First-principles data

Crystal  Symmetry  Functional  E_f [eV atom⁻¹]
InGeSe  R-3m  r2SCAN+rVV10  -0.4
La2Pd3Cu2  Cmcm  r2SCAN  -0.6
Sc2RuAu  Fm-3m  r2SCAN  -0.7
K3Ag3As2  R-3m  r2SCAN+rVV10  -0.4
TaW2  I4/mmm  r2SCAN  -0.1
LaScGe2O7  C2  r2SCAN  -2.8
Y2InSe  Cmcm  r2SCAN  -1.3
TiSnSb  Fddd  PBEsol  -0.4
NaTbO2  I41/amd  r2SCAN  -3.0
SbO2F  Cc  r2SCAN  -1.7
Hf6RePb2  P-62m  r2SCAN+rVV10  -0.2
Ga4SnSb2Se  I-42m  r2SCAN+rVV10  -0.2
Li2CdGeS4  Pmn21  r2SCAN  -1.0
Li3Ni5O10  P1  r2SCAN+U  -1.3
Mg2MnSnO6  R3  r2SCAN  -2.4
AgPSe  Pnma  r2SCAN+rVV10  -0.1